DFT results

According to LDA, UCoGa (P-62m) has a density of states within about 0.2 eV of the Fermi level of 1.506 states/eV per atom, a spin polarisation near the Fermi level of 44.37 % and a largest spin moment on one atom of 0.836 μB.